First-principles data

Task: estimate the r2SCAN result for AgTmSe₂ (P2₁2₁2₁).
Answer: electron mass (along a) 0.42 m_e, electron mass (along b) 1.6 m_e and electron mass (along c) 2.4 m_e

Task: estimate the r2SCAN result for CdSrP₂O₇ (P2₁/c).
Answer: electron mass (at 4° from the normal to the ab plane) 0.62 m_e and electron mass (across that direction) 0.57 m_e

Task: estimate the r2SCAN result for SRO (P2₁/m).
Answer: electron mass (along b) 3.0 m_e

Task: estimate the r2SCAN result for γ-zinc phosphate.
Answer: electron mass (at 10° from a) 0.42 m_e, electron mass (along b) 0.45 m_e and electron mass (at 10° from the normal to the ab plane) 0.49 m_e

Q: What does r2SCAN give for barium aluminate (P2₁2₁2₁)?
A: The electron mass (along a) is 0.45 m_e, the electron mass (along c) is 0.46 m_e and the electron mass (along b) is 0.50 m_e.

Task: estimate the r2SCAN+rVV10 result for Cs₂P₃ (Fddd).
Answer: electron mass (along a) 0.91 m_e, electron mass (along c) 2.2 m_e and electron mass (along b) 2.4 m_e

Q: What does r2SCAN give for Na2BaHgF8 (P2/m)?
A: The electron mass (along b) is 16 m_e and the electron mass (along a) is 37 m_e.

Q: What does r2SCAN+rVV10 give for Ba₄N₂HCl (R3̄m)?
A: The electron mass (in the ab plane) is 0.68 m_e and the electron mass (along c) is 0.87 m_e.